DFT (PBE) predicts that the face-centered cubic elemental silver (001) surface (6.1 Å slab) (remark: doubtful: it includes the strain energy of another functional's geometry) has a specific surface energy of 0.81 J/m2. Experiment gives Ag (Fm-3m) a mean surface energy of 1.14 J/m² (crystal-vapour).
PET-OMat-S (machine-learned potential) predicts that the Va(Ta) (q = 0) defect (site 1 of 2) in C4Ta3Ti [Pmmm, No. 47] (32-atom supercell, referenced to the pure elements) has a formation energy of 4.31 eV.